| Formula | Space group | Functional | Remark | Formation energy [eV/atom] |
|---|---|---|---|---|
| HgMg5Te6 | No. 8 | DFT (PBEsol) | - | -0.70 |
| K2TaBiO6 | No. 225 | r2SCAN meta-GGA | - | -2.07 |
| HfVSe4 | No. 10 | DFT-LDA | doubtful: it includes the strain energy of another functional's geometry | -0.96 |
| LiCu2 | No. 139 | r2SCAN meta-GGA | doubtful: it includes the strain energy of another functional's geometry | 0.07 |
| Ta3Cu | Pm-3m | PW91 | doubtful: it includes the strain energy of another functional's geometry | 0.16 |
| PdNi3SiGe3 | Pm | r2SCAN meta-GGA | doubtful: it includes the strain energy of another functional's geometry | -0.33 |
| YInAl2O6 | No. 164 | MACE-MPA-0 (machine-learned potential) | - | -2.88 |
| W2MoGe3Si3 | No. 107 | PET-MAD-S 1.6 (machine-learned potential) | - | -0.14 |